Computed values

## CuOTl [Cmcm]
SevenNet-0 (machine-learned potential) results
remark: doubtful: it relaxed to a cell whose proportions differ from the given one's by over 8%
ΔHf: -0.51 eV atom⁻¹

## FeMnPt6 [P4/mmm]
revTPSS results
remark: doubtful: it includes the strain energy of another functional's geometry
ΔHf: -0.29 eV atom⁻¹